InSb (100) [F-43m] deposited on BaAgSb (10-10) [P6_3/mmc], coincidence cell 2 by r²SCAN+rVV10 -> separation work 0.798 J m⁻², shortest interatomic distance across the interface 2.84 angstrom